formula; symmetry; case; theory; remark; result
amorphous mixed oxide of indium, gallium and zinc in the atomic proportions 1:1:2; -; "In atom (with a share of the trapped electrons; neighbours O at 2.07, 2.20, 2.23, 2.35 and 2.40 Å; nearest metal Zn at 3.02 Å; 1.93 Å from the defect) at an O vacancy (charge 0; the missing O was bonded to 2 In, 1 Ga and 1 Zn; nearest metals Ga at 1.6 Å, In at 1.9 Å, Zn at 2.3 Å, In at 2.7 Å and Ga at 3.0 Å)"; HSE06 ΔSCF on r2SCAN geometries; "not checked against measurements; a learned potential made the glass; includes a lasting rearrangement of the glass"; indium 3d core-level binding energy minus its mean value in the film without defects -0.35 eV
adsorbate-free cubic-phase TaN(100) with structural distortion; -; "Cl atom (bonded to W, and to Ta of the surface; Cl-W 2.51 Å, Cl-surface Ta 2.46 Å; one of 2 alike) of intact adsorbed WCl5, at a coverage of 0.65/nm²"; PBEsol ΔSCF on r2SCAN+rVV10 geometries; "not checked against measurements; the thin slab distorts; the surface is metastable, as it has a lower form; the slab is probably too thin, so it may be 0.4 eV off"; Cl 2p3/2 BE shift (after adding the work function of the surface without adsorbates, reference: Cl attached to H in HCl vapor) -4.63 eV
rhenium (Re); P63/mmc, #194; free-standing 0.45 nm diameter [2-1-10] nanowire, 3 atoms per unit cell; r2SCAN meta-GGA; "this method missed its lab check on elements' work functions; magnetic here, unlike the bulk, perhaps spuriously"; Φ 4.51 eV
α-aluminium oxide; -; lanthanum substituting for aluminum neighboring fluorine substituting for oxygen, charge 0, spin 1/2, about C1 symmetry, nucleus: Al with 5 O at 1.81 to 2.03 Å, with the most spin; HSE06 hybrid DFT; "this charge is never the stable one; the isotropic part lacks core polarization"; "a_iso(²⁷Al) 682 MHz; b(²⁷Al) = (A∥ − A_iso)/2 30.9 MHz"
YAl3N4; Cm; K on Y's site, an ordered alloy; r2SCAN with HSE06 band edges; -; "zero-phonon line for hole capture in charge state -2 1.99 eV; reorganisation energy λ for hole capture by a centre of charge -2 0.53 eV; classical energy barrier for hole capture by multiphonon emission at charge -2 0.99 eV"
C54-TiSi2(001), restructured from the clean surface, after adsorbing 15.3 S per nm²; -; 1.57 nm² slab cell; r2SCAN+rVV10; a rebuilt layer, which a real surface needn't reach; "average Bader charge, before surface modification, on surface Si atoms that receive 1 added S -0.62 e; mean Bader charge of surface Si bonded to 1 added S, after modification -0.17 e; mean length of the intact back bonds to Si, Ti before the modification (surface Si bonded to 1 S of the added atoms) 2.640 Å; mean length of the intact back bonds to Si, Ti after the modification (surface Si bonded to 1 S of the added atoms) 2.624 Å"
Al2SbAs; P-4m2; Au on Al's site, an ordered alloy; DD-RSH-CAM; "a charge may not be stable; a further charge may be stable"; lowest charge state that is stable -2 e
dissociation of adsorbed CF3 into adsorbed CF2 and F on Pt(111); -; -; rev-vdW-DF2; -; "breaking C-F bond distance at the TS 2.24 Å; transition-state imaginary-mode wavenumber with immobile slab atoms, sign dropped 89 1/cm; net Bader charge of the adsorbate at the transition state -0.41 e; zero-point energy correction to the forward activation energy -0.04 eV"
tetragonal (P42/nmc) Hf0.5Zr0.5O2 co-doped with 6.25 at.% Ba and 6.25 at.% W (cation basis); -; relaxed lattice parameters and positions (zero stress), one Hf14Zr14Ba2W2O64 SQS, no configurational averaging; r2SCAN+rVV10; the tetragonal cell is distorted, and is tetragonal only on average; "Q_Bader(Ba), mean 1.55 e; Q_Bader(Hf), mean 2.73 e; Q_Bader(Zr), mean 2.69 e; Q_Bader(W), mean 3.09 e; Q_Bader(O), mean -1.33 e"
H interstitial near the o-HfO2(100)/a-SiO2 interface; -; d = 1.8 Å from interface 1 into a-SiO2, bonding: 1 O (q = +1), 1 Si (q = -1); HSE06 hybrid DFT; "one site in one model; this method missed its lab check"; "Fermi energy, from the orthorhombic HfO2 VBM, at which charge states +1 and -1 are equally stable 3.71 eV; E_CBM(orthorhombic HfO2) − ε(+1/-1) 2.32 eV; Et − Ev (+1/-1), a-SiO2 4.24 eV; depth of the (+1/-1) defect level below the conduction band edge of amorphous SiO2 3.23 eV"
Ir(acac)3 adsorbed on Ir(100); -; acac: acetylacetonate; r2SCAN+rVV10//rev-vdW-DF2; the same calculation in rev-vdW-DF2 missed its lab check; "Ead (negative = bound) -3.92 eV; formation energy referenced to solid Ir and gas-phase CH4, H2O and H2 15.40 eV"
In adatom on Rh(110); -; -; transition-state theory on PBEsol; the same calculation in r2SCAN+rVV10 missed its lab check on barriers; "Γ_hop per path in the easiest direction at 25 °C 1.5e+06 s⁻¹; Γ_hop per path in the easiest direction at 100 °C 2.5e+07 s⁻¹; Γ_hop per path in the easiest direction at 250 °C 6e+08 s⁻¹; Γ_hop per path in the easiest direction at 400 °C 3.5e+09 s⁻¹"
zinc-blende Si0.5Ge0.5; F-43m, #216; fluorine interstitial defect neighboring boron substituting for silicon, chemically ordered alloy, defect charge -1, spin state S = 1/2, approximate point group C3v; r2SCAN on HSE06 geometries; "this charge is never the stable one; probably depends on the cell's size"; "N↑ − N↓ summed over all B atoms 0.01 electrons; N↑ − N↓ summed over all F atoms 0.03 electrons; N↑ − N↓ summed over all Ge atoms 0.55 electrons; N↑ − N↓ summed over all Si atoms 0.41 electrons"
Si on Ga's site near the interface of pseudomorphic Al0.25Ga0.75N on GaN(0001); -; 3.6 Å into the GaN from interface 1, the Ga face, (0001), of GaN against Al0.25Ga0.75N; HISS; "one site in one model; shallow levels aren't counted"; lowest-energy charge state over the entire GaN bandgap 1 e
restructured bare (010) surface of β-Ga2O3 following adsorption of 10.2 molecules of HCl per square nanometer; -; 1.37 nm² slab cell; r2SCAN+rVV10; a rebuilt layer, which a real surface needn't reach; d_Cl-Ga (avg.), added Cl bound to 1 Ga 2.190 Å
pristine rutile SnO2(110) after adsorption of 2.3 HBr/nm²; -; 1.29 nm² slab cell; rev-vdW-DF2//r2SCAN+rVV10; sensitive to the slab's thickness; vacuum level offset between the modified and unmodified surfaces (modified minus unmodified), referenced to the bulk-like region of the slab -0.11 eV
cluster of 3 Ru atoms on α-cristobalite SiO2(101) with 4.9 surface Cl per nm²; -; most favorable adsorption geometry found, cluster unreacted with the surface; r2SCAN+rVV10; "this method missed its lab check; may include a change of the surface itself; rests on an intact structure that is metastable against reacting with the surface"; "per-atom dissociation energy of the supported cluster into isolated adatoms 1.64 eV; dissociation energy for loss of one atom as an isolated adatom 3.16 eV"
bare Si(100), with buckled dimers (p(2×2)); -; "reaction MoO2Cl* → MoO2* + Cl* (further dissociation; following MoO2Cl2 → MoO2Cl* + Cl*; the grafted Mo is bonded to one Si of the surface), 1.18 nm² cell"; RPBE//r2SCAN+rVV10; "not checked against measurements; its electronic state is in doubt"; best-site reaction energy to the product, among the sites sampled 0.37 eV
rock-salt magnesia; -; interstitial iron (Fe_i) diffusion, path: the lowest for long-range travel, charge +2; r2SCAN meta-GGA; "a rival form or path lies close; the supercell may bias an open shell's anisotropy; not checked against measurements"; "migration barrier at a hydrostatic volumetric strain of -1.5% 0.286 eV; migration barrier at a hydrostatic volumetric strain of +1.5% 0.261 eV; Em at -2% biaxial (001) in-plane strain, most favourable orientation 0.315 eV; migration energy at -1% strain under uniaxial stress along [110], most favorable orientation 0.288 eV; migration energy at +1% strain under uniaxial stress along [110], most favorable orientation 0.325 eV"
a-In-Zn-O (cation ratio In:Zn = 5:1); -; In atom (bonded to 6 O at 2.09 to 2.62 Å), quenched sample no. 7, free of defects; LAK on r2SCAN geometries; "such values missed their lab check, which had only other elements; a learned potential made the glass"; ¹¹⁵In quadrupole coupling C_Q (eQV_zz/h) -292 MHz
hydroxylated (001) face of monoclinic-phase HfO2 with bridge-bonded OH at an areal density of 7.6 nm⁻²; -; "band of the skeletal bend at Si bonded to three C and O (mixed with the rock of CH3 bonded to Si; one mode per cell) at the reacting site after the step O-H* + SiMe3(NMe2) → O-SiMe3* + HNMe2, 1.1 nm² per periodic cell"; GGA-PBEsol; "such values missed their lab check in r2SCAN+rVV10; the product may have lower forms; less sure, as it couples to atoms that were held"; band position (harmonic approximation) 299 1/cm
clean GaN(10-10) surface; -; N atom (bonded to N, and to N of the surface) of intact adsorbed N2O, at a coverage of 1.01/nm²; r2SCAN on r2SCAN+rVV10 geometries; -; "Bader atomic charge q(N) in the electronic ground state -0.16 e; N Bader charge (core-hole state, incl. hole charge) -0.42 e; number of electrons gained by the adsorbate on core-hole formation from Bader analysis, which overestimates the charge transfer 0.57"
pristine monoclinic WO3(001) slab after adding 5.5 HCl per nm² as adsorbate; -; removal of one surface atom as WO2Cl2(g), 1.08 nm² slab cell; r2SCAN+rVV10; "not checked against measurements; an upper bound"; removal energy at the easiest site found, with any ligands taken from the surface 4.21 eV
interstitial S at the 52.2° Σ75 asymmetric GB in bcc Mo with (3 -4 0)/(2 -11 10) planes; -; site 67 of 93, sorted from most to least stable with an ML potential, 0.67 solute atoms nm⁻²; GGA-PBEsol; not checked against measurements; segregation energy, E_seg = E(segregated) − E(most stable site in bulk Mo) -0.03 eV